crystal; symmetry; system; method; energy relative to the unstrained cell [meV/atom]; mean in-plane stress, positive in tension [GPa]
tetragonal SrHfO3; I4/mcm; +1% biaxial strain in the (001) plane; optB88-vdW; 2.351; 2.993